compound	symmetry	case	functional	result
Ta4Nb3	P6/mmm	-1.2% biaxial strain in the (0001) plane	DFT (r2SCAN)	V/N 18.2 Å3/atom
rhombohedral RbPtF₆	R-3m, no. 166	-	DFT (PBEsol)	formation enthalpy -1.77 eV/atom